DFT results

Compound; Symmetry; System; Method; Remark; Result
Ni3Co4Ir; #156; -; HSE12s; doubtful: the run may have ended in a false, metastable or unconverged electronic or spin state; "mean density of states in a window of roughly ±0.2 eV centred on EF 0.327 states/eV per atom; spin polarization near the Fermi level -33.61 %; maximum site-projected spin moment 2.264 μB"
Magnéli phase Ti5O9; -; point defect Mn_Ti (site 1 of 6), 1 out of 10; DFT-PBEsol; doubtful; substitutional energy 3.09 eV
GaCu2AsSe4(100) surface; #121; 14.2 Å thin film; DFT-HSE06; -; calculated bandgap 0.37 eV
ordered Sr2Mg0.5Zn0.5Sb2; #8; -; SOGGA; -; cell volume per atom 31.8 Å³ per atom
Cu3Pd2Y2(100) surface; #12; 13.3 Å thin film; DFT (LDA); -; WF 3.21 eV
PtU2C2; #139; -; DFT-HSE06; -; magnetization M 0.70 μ_B/atom
Sr4Ag; Fdd2; -; EV93; -; mean density of states in a window of roughly ±0.2 eV centred on EF 1.002 states/eV per atom
HgZn4SeTe4; Cm; (010) surface, 4.3 Å film; r2SCAN+rVV10; -; ionization potential (IP) 5.63 eV
Ba2SrTeO6; R-3; Ag substituting for Sr, 1 in 4; DFT-HSE06; -; "calculated largest Eg near the Fermi energy 3.366 eV; total magnetic moment per cell 1 μB; maximum site-projected spin moment 0.412 μB"
CsNaTe; P4/nmm; (100) surface, 10.5 Å film; DFT-HSE06; -; ionization potential (IP) 4.03 eV
Ca2MgMoO6; Fm-3m; -; DFT-r2SCAN; -; "G_VRH 87.83 GPa; Hill-averaged Young's modulus 221.0 GPa; second-order elastic constant C11 284.3 GPa; second-order elastic constant C12 86.27 GPa; second-order elastic constant C44 81.08 GPa; polycrystalline Poisson's ratio ν (Hill average) 0.258"
BaThP2O8; C2/c; neutral O vacancy (site 1 of 4), 48-atom cell, from the pure elements; r2SCAN+D4; -; formation energy E_f 5.01 eV